First-principles data

r²SCAN on HSE06 geometries gives vanadium at the Sn position in cassiterite (tin(IV) oxide) (charge 0, spin 1/2, about D2h symmetry, nucleus: V with 6 O at 1.95 to 1.97 Å, part of the defect and with the most spin) (remark: transition-metal guests' couplings missed their lab check; the orbital term is left out, and may be large) an A_iso(⁵¹V) of -82.2 MHz and an axial anisotropy (A∥ − A_iso)/2 of the ⁵¹V hyperfine tensor of -98.7 MHz.